Computed values

| Compound | Space group | Case | Functional | Remark | Formation energy E_f [eV] |
|---|---|---|---|---|---|
| ScTeS | Cmcm | neutral Te-on-Sc antisite, 36-atom cell, from the pure elements | HSE06 | doubtful: it includes the strain energy of another functional's geometry | 4.98 |
| PdIn6 | P4/mmm | neutral In-on-Pd antisite, 28-atom cell, Pd-rich | r²SCAN+D3(BJ)-ATM+SOC | doubtful: it includes the strain energy of another functional's geometry | 1.54 |
| Y3CuAl3Ge2 | #157 | V(Al)^{×}, 27-atom supercell, elemental reference states | PBEsol | - | 1.67 |
| La6TaO12 | #148 | Cu(i)^{×}, 38-atom supercell, elemental reference states | r2SCAN | - | -1.73 |
| Sr2LaInTe4 | #10 | V(Sr)^{×} (site 2 of 2), 32-atom supercell, elemental reference states | HSE06 | doubtful: it includes the strain energy of another functional's geometry | 4.13 |
| ScZr3Rh12 | #123 | V(Rh)^{×} (site 1 of 5), 32-atom supercell, elemental reference states | PBEsol | - | 2.24 |
| MgZrGe2O7 | #5 | H(i)^{×}, 33-atom supercell, elemental reference states | MACE-MPA-0 (machine-learned potential) | - | 1.97 |
| Ta3V2N5 | #187 | v(N)^{×} (site 3 of 3), 40-atom supercell, elemental reference states | r²SCAN+SOC | - | 4.85 |